Crystal & Space group & Case & Method & Remark & E_f [eV atom⁻¹] \\
\hline
Mo2Nb2C3 & R-3m, No. 166 & 2 + 2 superlattice & r2SCAN+SOC & doubtful: it includes the strain energy of another functional's geometry & -0.26 \\
Li2SiTe3 & Imm2, No. 44 & - & GGA-PBEsol & - & -0.47 \\
Zn2In2As2SeS & Pm & 1 + 1 superlattice & r²SCAN & - & -0.57 \\
PbSnCdCa4 & R3m, No. 160 & 1 + 1 superlattice & WC & - & -0.60 \\